Calculated properties

| Formula | System | Theory | Remark | Result |
|---|---|---|---|---|
| NbPd3 on Ge(110) | - | r²SCAN with HSE06 band edges | this method failed its lab check | n-type Schottky barrier 0.52 eV; p-type Schottky barrier 0.13 eV |
| GeS on ZrSe3 | - | r²SCAN+rVV10 with HSE06 band edges | - | Ec(GeS) - Ec(ZrSe3) 1.468 eV |
| HfGe2 on c-BN(110) | - | r²SCAN with HSE06 band edges | this method failed its lab check | n-type Schottky barrier 2.57 eV; p-type Schottky barrier 3.21 eV |
| Mo2C (010)/Te2O5 (001) | - | r²SCAN+rVV10 with HSE06 band edges | this method failed a lab check: a barrier's change between two metals on one substrate | n-type Schottky barrier 0.72 eV; p-type Schottky barrier 2.62 eV |
| film of hexagonal GaN (11-20) on trigonal GeO2 (10-10) | - | r²SCAN+rVV10 | - | shortest interfacial contact distance 1.82 Å; interface dipole potential -1.51 eV |
| film of MoSi2 (001) on YScO3 (001) | - | r²SCAN+rVV10 | this method failed a lab check: work of separation | work of separation W_sep 2.36 J/m2 |
| a-ZrO2/Al3Mo interface | - | DFT (r2SCAN) | a learned potential made the glass | Φm,vac (separated metal slab) 4.158 eV; unrelaxed Wad 2.056 J/m2 |
| film of WSe2 (0001) on AlSb (111)B | - | r²SCAN+rVV10 | - | work of separation W_sep 0.39 J/m2; shortest interfacial contact distance 2.53 Å; interface dipole potential -0.54 eV |
| P42/mnm CrO2(100) on Fm-3m BaS(100) | - | r²SCAN+rVV10 | - | shortest interfacial contact distance 2.56 Å; interface dipole potential 1.85 eV |
| a-HfO2/crystalline Cu3Pt interface, with 4.5 interfacial O atoms per nm² | - | DFT (r2SCAN) | a learned potential made the glass; this method failed its lab check | EWF 5.889 eV |
| CdxMg1−xSe (x = 0.125)/ZnSe1−xTex (x = 0.375) heterojunction grown on InP(001) | - | HSE06 + SOC | - | Ec(ZnSe0.625Te0.375) - Ec(Cd0.125Mg0.875Se) -0.064 eV; Ev(Cd0.125Mg0.875Se) - Ev(ZnSe0.625Te0.375) -1.246 eV; calculated bandgap of Cd0.125Mg0.875Se 3.148 eV; calculated bandgap of ZnSe0.625Te0.375 1.838 eV |
| VPt3 on Si(001) | - | r²SCAN with HSE06 band edges | this method failed its lab check | n-type Schottky barrier 0.67 eV; p-type Schottky barrier 0.45 eV |
| In_Ge or In_Si at the Ge/Si(001) interface | 1.69·10¹⁴ at./cm² | DFT (r2SCAN) | - | dopant energy on the Ge lattice site in the second Ge atomic layer from the interface, relative to the primary interface site 0.00 eV; ΔE vs. main interface site (Ge site, Ge interior) -0.08 eV |
| film of GaP (110) on ZnSe (110) | - | r²SCAN+rVV10 | - | ideal work of separation 1.50 J/m2; shortest interfacial contact distance 2.33 Å; interface dipole energy 0.06 eV |
| a-SiO2/Pt3Nb interface | - | DFT (r2SCAN) | a learned potential made the glass | EWF 4.728 eV; Φm,vac (separated metal slab) 4.839 eV; unrelaxed Wad 0.776 J/m2 |
| GaS (0001)/InN (0001)A heterojunction | - | r²SCAN+rVV10 with HSE06 band edges | - | Ev(GaS) - Ev(InN) -0.02 eV; Ec(GaS) - Ec(InN) 1.57 eV |
| 1L ZrS2/Ru (0001) interface | - | r²SCAN+rVV10 | the sheet didn't stay whole | work per unit area to rigidly separate the interface 2.389 J/m2; vertical distance between the monolayer and the surface 2.096 Å; contact work function 5.147 eV; vacuum-level shift ΔE_vac upon sheet adsorption 0.089 eV |
| SrSi6N8 (010)/In4Sn3O12 (001) heterojunction | - | r²SCAN+rVV10 with HSE06 band edges | - | Ev(SrSi6N8) - Ev(In4Sn3O12) 1.96 eV; Ec(SrSi6N8) - Ec(In4Sn3O12) 3.62 eV |
| film of YN (100) on Ag2O (100) | - | r²SCAN+rVV10 | - | shortest interfacial contact distance 2.23 Å; interface dipole potential -1.06 eV |
| P2/c MgWO4(110) on Pnma Sr3SiO(100) | - | r²SCAN+rVV10 | - | work of separation W_sep 1.18 J/m2; shortest interfacial contact distance 2.43 Å; interface dipole potential 1.80 eV |
| Pd (001)/In2O3 (110) (bixbyite structure) | - | r²SCAN+rVV10 | - | interface distance d_int 2.03 Å |
| InAs0.4375P0.5625/InP on InP(110) | - | HSE06 + SOC | - | Ec(InP) - Ec(InAs0.4375P0.5625) 0.158 eV; Ev(InAs0.4375P0.5625) - Ev(InP) 0.307 eV; calculated bandgap of InAs0.4375P0.5625 0.919 eV; calculated bandgap of InP 1.384 eV |
| CuBr (100)/MgGeP2 (001) heterojunction | - | r²SCAN+rVV10 | this method missed its lab check | Ev(CuBr) - Ev(MgGeP2) 1.32 eV; Ec(CuBr) - Ec(MgGeP2) 0.51 eV |
| In (101)/Si-terminated Mo5Si3 (110) (W5Si3 structure) | - | r²SCAN+rVV10 | - | work of separation W_sep 1.60 J/m2; work of adhesion (lesser of the work of separation and twice the metal surface energy) 1.03 J/m2; contact angle 0 °; interface distance d_int 2.04 Å |